## Si(100)-p(2×2) (clean, buckled dimers), C atom (bonded to H and C, and to Si of the surface; one of 2 alike) of intact adsorbed C2H2, coverage 0.85 per nm²
PBEsol ΔSCF on r2SCAN+rVV10 geometries results
remark: less sure, as electrons probably drifted into a level that the hole pulls down
C 1s core-level binding energy (CLBE, from the surface's pre-adsorption vacuum level, aligned to one measured peak): 288.85 eV

## uncovered (0001) face of ruthenium, C atom (in C6H6N; bonded to N and 2 C) of the adsorbed product of the step aniline → NHPh* + H* (aniline dissociates at a bond to H), coverage 0.99 per nm²
r2SCAN ΔSCF on r2SCAN+rVV10 geometries results
remark: its lab check passed, but had no case like this; the product may have lower forms
binding energy of the C 1s photoemission line (zero at the Fermi level, calibrated using one measured line): 285.48 eV

## 0.5 ML O(3-fold hollow)/Mo(110)-(2×1), C atom (bonded to 3 H and N; one of 2 alike) of intact adsorbed 1,3-dimethylimidazol-2-ylidene, coverage 0.89 per nm²
r2SCAN ΔSCF on r2SCAN+rVV10 geometries results
remark: its lab check passed, but had no case like this
binding energy of the C 1s photoemission line (zero at the Fermi level, calibrated using one measured line): 286.19 eV

## uncovered (111) face of platinum, C atom (in C9H9O3Ru; bonded to 3 C and Ru; one of 2 alike) of the adsorbed product of the step Ru(dmbd)(CO)3 → C9H9O3Ru* + H* (Ru(dmbd)(CO)3 dissociates at a C-H bond of one of the diene's methyls; dmbd = 2,3-dimethylbutadiene), coverage 0.94 per nm²
PBEsol ΔSCF on r2SCAN+rVV10 geometries results
remark: its lab check passed, but had no case like this; the program warned about the relaxation's electronic state; the product may have lower forms
binding energy of the C 1s photoemission line (zero at the Fermi level, calibrated using one measured line): 284.45 eV

## uncovered (110) face of tungsten, C atom (in CH3; bonded to 3 H, and to 3 W of the surface) of reacted SiMe2(NMe2)2 (split into C5H15N2Si (on W) and CH3 (on W)), coverage 0.88 per nm²
RPBE ΔSCF on r2SCAN+rVV10 geometries results
remark: its lab check passed, but had no case like this; other products may be lower
binding energy of the C 1s photoemission line (zero at the Fermi level, calibrated using one measured line): 284.56 eV

## OH-terminated m-HfO2(001) (7.6 bridging OH nm⁻²), C atom (in C3H9Si; bonded to 3 H and Si; one of 3 alike) of the adsorbed product of the step O-H* + SiMe3(NMe2) → O-SiMe3* + HNMe2, coverage 0.95 per nm²
r2SCAN ΔSCF on r2SCAN+rVV10 geometries results
remark: its lab check passed, but had no case like this; the product may have lower forms
C 1s core-level binding energy (CLBE, from the surface's pre-adsorption vacuum level, aligned to one measured peak): 288.98 eV

## pristine α-Al2O3(0001), C atom (in CH3; bonded to 3 H, and to Al of the surface) of reacted AlHMe2 (split into CH3Al (on O), H (on Al) and CH3 (on Al)), coverage 0.73 per nm²
r2SCAN ΔSCF on r2SCAN+rVV10 geometries results
remark: its lab check passed, but had no case like this; other products may be lower
C 1s core-level binding energy (CLBE, from the surface's pre-adsorption vacuum level, aligned to one measured peak): 287.64 eV

## bare a-InGaZnO4 surface, C atom (in C2H5O; bonded to 3 H and C) of reacted Si(OEt)4 (split into C6H15O3Si (on O and Zn) and C2H5O (on Zn)), coverage 0.86 per nm²
r2SCAN ΔSCF on r2SCAN+rVV10 geometries results
remark: its lab check passed, but had no case like this; one small patch, and a learned potential made the glass; other products may be lower
C 1s core-level binding energy (CLBE, from the surface's pre-adsorption vacuum level, aligned to one measured peak): 290.18 eV

## α-cristobalite SiO2(101) with 4.9 single silanols per nm², C atom (in C4H10AlO4; bonded to 3 H and C; one of 2 alike) of the adsorbed product of the step O-AlMe(OiPr)* + O3 → O-Al(OiPr)(CH2-OOOH)* (earlier: AlMe2(OiPr) monomer binds at O-H and loses Me as CH4), coverage 0.61 per nm²
HSE06 ΔSCF on r2SCAN+rVV10 geometries results
remark: its lab check passed, but had no case like this; the product may have lower forms
C 1s core-level binding energy (CLBE, from the surface's pre-adsorption vacuum level, aligned to one measured peak): 289.98 eV

## clean m-ZrO2(-111), C atom (bonded to O and 2 C, and to O of the surface) of intact adsorbed hexafluoroacetylacetone (enol), coverage 0.75 per nm²
HSE06 ΔSCF on r2SCAN+rVV10 geometries results
remark: its lab check passed, but had no case like this; at best metastable, as a reacted form is lower
C 1s core-level binding energy (CLBE, from the surface's pre-adsorption vacuum level, aligned to one measured peak): 293.97 eV

## bare RuAl (110) substrate, C atom (in C4H9S; bonded to 3 H and C) of reacted BuSH (split into C4H9S (on Ru) and H (on Ru)), coverage 1.00 per nm²
RPBE ΔSCF on r2SCAN+rVV10 geometries results
remark: its lab check passed, but had no case like this; other products may be lower
binding energy of the C 1s photoemission line (zero at the Fermi level, calibrated using one measured line): 284.67 eV

## uncovered (111) face of rhodium, C atom (in CH3Zn; bonded to 3 H and Zn) of reacted ZnMe2 (split into CH3Zn (on Rh) and CH3 (on Rh)), coverage 1.01 per nm²
RPBE ΔSCF on r2SCAN+rVV10 geometries results
remark: its lab check passed, but had no case like this; other products may be lower; a charge-transfer final state, so the main line may lie higher
binding energy of the C 1s photoemission line (zero at the Fermi level, calibrated using one measured line): 282.94 eV